[HSE06] Ru6Ge2Si (P-6): formation energy per atom = -0.2 eV atom⁻¹
[MACE-MPA-0 (machine-learned potential)] VNb3 (P4/mmm): formation energy per atom = 0.0 eV atom⁻¹